With transition-state theory on r²SCAN+rVV10 (no better than guessing on published processes), we obtain for the initial uptake of bis(ethylcyclopentadienyl)ruthenium after the inhibitor 1-octanethiol (100 Pa; a full layer wherever it stays) on bare Cu(111) versus methylated amorphous SiO2 (a model of SiOCH), with 2.8 Si-CH3 and 1.4 OH per nm² (precursor at 10 Pa) (remark: this method missed its lab check on sticking probabilities; first steps on ideal surfaces, not a film's selectivity; one patch of a glass that a learned potential made; the limits are for a further step that takes 1 s or no time; the slab may have a lower form; this approach missed its lab check on selectivity; uptake on Cu(111) is rough; uptake on SiOCH may be too high) a lower estimate of log10 of the relative uptake rate, Cu(111) vs. SiOCH, at T = 150 °C of -92.0, a lower estimate of log10 of the relative uptake rate, Cu(111) vs. SiOCH, at T = 250 °C of -71.9, an upper bound on log10 of the uptake-rate ratio, Cu(111) to SiOCH, at 150 °C of -79.9 and an upper bound on log10 of the uptake-rate ratio, Cu(111) to SiOCH, at 250 °C of -65.3.